crystal; case; functional; remark; result
a free-standing (011) film of 5 cation layers cut from non-polar orthorhombic (Pbcn) HfO2; indexed on a 4.9 × 5.7 × 5.2 Å cell, bare; r²SCAN+rVV10; "not checked against measurements; it may have no barrier to the lower form; only metastable"; "mean bond length in cation layer 1 (counted from the surface, mean of both faces) 1.997 Å; mean bond length in cation layer 2 (counted from the surface, mean of both faces) 2.069 Å; mean bond length in cation layer 3 (counted from the surface, mean of both faces) 2.077 Å"
isolated slab with 6 metal-atom layers built from bulk P42/nmc ZrO2 in the (001) orientation; orientation referred to a 3.6 Å × 3.6 Å × 5.2 Å cell, in-plane strain εxx = εyy = +1.5%, uncovered faces; r²SCAN+rVV10; "not checked against measurements; it may have no barrier to the lower form; only metastable"; "mean bond length in cation layer 1 (counted from the surface, mean of both faces) 2.052 Å; mean bond length in cation layer 2 (counted from the surface, mean of both faces) 2.115 Å; mean bond length in cation layer 3 (counted from the surface, mean of both faces) 2.145 Å"
a free-standing (011) film of 8 cation layers cut from polar orthorhombic (Pca21) Hf0.5Zr0.5O2; polar axis c, Hf and Zr in alternate planes, with 1 × (OH⁻ added on the positive face and H⁺ added on the negative face) per 37 Å² cell; r²SCAN+rVV10; not checked against measurements; "mean bond length in cation layer 1 (counted from the polarization's positive face) 2.083 Å; mean bond length in cation layer 2 (counted from the polarization's positive face) 2.134 Å; mean bond length in cation layer 3 (counted from the polarization's positive face) 2.143 Å; mean bond length in cation layer 4 (counted from the polarization's positive face) 2.140 Å; mean bond length in cation layer 5 (counted from the polarization's positive face) 2.139 Å; mean bond length in cation layer 6 (counted from the polarization's positive face) 2.137 Å"